Sc2WRu3 (Cmmm) was studied in r²SCAN, where its nearest neighbours (W–Ru) equals 2.63 Å and its nearest neighbours (Sc–Ru) equals 2.73 Å.
Within r²SCAN, CaRu2GeN (Cmcm) is found to have an elastic constant (C11) of 170 GPa, an elastic constant (C12) of 132 GPa, an elastic constant (C13) of 116 GPa, an elastic constant (C22) of 314 GPa, an elastic constant (C23) of 126 GPa and an elastic constant (C33) of 254 GPa.
Within r²SCAN+rVV10, antimony-121 Mössbauer spectra of livingstonite (HgSb4S8) is found to have a mean isomer shift against InSb of -6.44 mm/s.
C4H6F4O2 (P21/c) was studied in r²SCAN+rVV10, where its electron mass (at 19° from the normal to the ab plane) equals 0.73 m_e, its electron mass (along b) equals 0.81 m_e and its electron mass (at 19° from a) equals 2.7 m_e.
Within r²SCAN, RbV2SbO8 (C2/m) is found to have an energy above hull of 0.0 meV/atom, a cohesive energy of 5.21 eV/atom, a density of 3.61 g/cm³ and a formation energy with spin-orbit coupling of -2.257 eV/atom.
CsYPuBr6 (P-31c) was studied in r²SCAN+U, where its field gradient Vzz (Cs) equals -2.54 ×10²¹ V/m², its field gradient's asymmetry (Cs) equals 0.00, its quadrupole coupling size (Cs) equals 0.211 MHz, its highest NQR line (Cs) equals 0.045 MHz, its field gradient Vzz (Y) equals -0.96 ×10²¹ V/m² and its field gradient's asymmetry (Y) equals 0.00.
In5S7 (C2/m) was studied in r²SCAN, where its mean Bader basin volume (In) equals 16.9 Å³ and its mean Bader basin volume (S) equals 27.1 Å³.
Within r²SCAN, YPd3Ga2 (P6/mmm) is found to have a volume of 17 Å³/atom.
BaPdMoO6 (P312) was studied in r²SCAN shifted to the HSE06 gap, where its onset of direct absorption at 1 per μm equals 2.93 eV, its calculated onset above band gap equals 0.06 eV, its onset of direct absorption at 10 per μm equals 3.31 eV, its direct absorption at 589 nm equals 0.00 per μm and its efficiency of an ideal solar cell 0.5 μm thick by direct absorption equals 5.3 %.
Y3S4 (Cmmm) was studied in r²SCAN, where its unscreened plasma energy of free electrons equals 3.67 eV, its least unscreened plasma energy over polarisations equals 3.14 eV, its lowest plasmon equals 1.62 eV, its width of clear window above plasmon equals 1.67 eV, its sunlight absorbed by an opaque piece equals 63 % and its daylight through a 10 nm film equals 90 %.
Within r²SCAN+rVV10 shifted to the HSE06 gap, Na4PbSi2Se6 (C2) is found to have an onset of direct absorption at 1 per μm of 2.97 eV, a calculated onset above band gap of 0.25 eV, an onset of direct absorption at 10 per μm of 3.38 eV, a direct absorption at 589 nm of 0.00 per μm and an efficiency of an ideal solar cell 0.5 μm thick by direct absorption of 4.9 %.
C10H24GaN3 (P-1) was studied in r²SCAN+rVV10, where its elastic constant (C24) equals 2.4 GPa, its elastic constant (C25) equals 1.1 GPa, its elastic constant (C26) equals -1.4 GPa, its elastic constant (C34) equals 3.5 GPa, its elastic constant (C35) equals 0.1 GPa and its elastic constant (C36) equals 0.2 GPa.
Mn2FeIr9 (P4/mmm) was studied in r²SCAN, where its field gradient Vzz (Mn) equals -1.33 ×10²¹ V/m², its field gradient's asymmetry (Mn) equals 0.00, its quadrupole coupling size (Mn) equals 10.6 MHz, its highest NQR line (Mn) equals 3.18 MHz, its field gradient Vzz (Fe) equals -0.89 ×10²¹ V/m² and its field gradient's asymmetry (Fe) equals 0.00.
Within r²SCAN, Ba2MgGa3Sn4 (P-4m2) is found to have a mean Bader charge (Ba) of 1.27 e, a mean Bader charge (Mg) of 1.40 e, a mean Bader charge (Ga) of -0.23 e and a mean Bader charge (Sn) of -0.82 e.
Within r²SCAN with spin–orbit coupling, KAcSnO4 (I4mm) is found to have a valence spin splitting of 150 meV, a conduction spin splitting of 2 meV and a conduction spin splitting coefficient α of 0.14 eV Å.
Within r²SCAN, thortveitite-type Cd2As2O7 is found to have a mean Bader charge (Cd) of 1.44 e, a mean Bader charge (As) of 2.88 e and a mean Bader charge (O) of -1.24 e.
Within r²SCAN+rVV10, CaAgSb2 (P4/nmm) is found to have a density of 6.48 g/cm³.
Within r²SCAN+rVV10, Sr2OIBr (C2/m) is found to have a field gradient Vzz (O) of -1.71 ×10²¹ V/m², a field gradient's asymmetry (O) of 0.06, a quadrupole coupling size (O) of 1.06 MHz, a highest NQR line (O) of 0.317 MHz, a field gradient Vzz (I) of -2.35 ×10²¹ V/m² and a field gradient's asymmetry (I) of 0.63.
BaMnS2 (P4/nmm) was studied in r²SCAN+rVV10, where its electron mass (in the ab plane) equals 0.95 m_e and its electron mass (along c) equals 2.8 m_e.
LiFeN (Pnma) was studied in r²SCAN, where its hole mass (along b) equals 2.6 m_e, its hole mass (along c) equals 3.8 m_e and its hole mass (along a) equals 8.8 m_e.
Within r²SCAN, MgAg3 (P63/mmc) is found to have a shear modulus of 30.1 GPa, a Young's modulus of 81.1 GPa, a Poisson ratio of 0.35, a density of 8.27 g/cm³, a hydrostatic bulk modulus of 88.2 GPa and a universal anisotropy index of 0.45.
FeAl2SnO6 (P1) was studied in r²SCAN+U, where its electron mass (at 14° from the normal to the ab plane) equals 0.43 m_e and its electron mass (across that direction) equals 0.38 m_e.
Sr2RhIrO8 (P-1) was studied in r²SCAN, where its elastic constant (C44) equals 50.2 GPa, its elastic constant (C55) equals 34.4 GPa, its elastic constant (C66) equals 45.9 GPa, its elastic constant (C14) equals 4.6 GPa, its elastic constant (C15) equals -0.6 GPa and its elastic constant (C16) equals 17.4 GPa.
Within r²SCAN shifted to the HSE06 gap, PmHoO2Te (P21/m) is found to have a refractive index at 589 nm (perpendicular to the bc plane) of 2.42, a refractive index at 589 nm (along b) of 2.48 and a refractive index at 589 nm (along c) of 2.60.